First-principles data

| Crystal | System | Functional | Remark | ¹⁷O quadrupole coupling C_Q (eQV_zz/h) [MHz] |
|---|---|---|---|---|
| amorphous InGaZnO4 of low density (4.75 g/cm³) | O atom (bonded to 1 In and 2 Ga at 1.85 to 2.23 Å), defect-free, quenched sample 7 | HSE06 on r2SCAN geometries | such values missed their lab check; a learned potential made the glass | 5.12 |